DFT results

When PbCd2Se3 (space group #15) is calculated with HSE06 (remark: doubtful: it includes the strain energy of another functional's geometry), the formation energy per atom is -0.60 eV/atom.

When Mg5HgSSe5 (space group #146) is calculated with HSE06, the formation energy per atom is -1.25 eV/atom.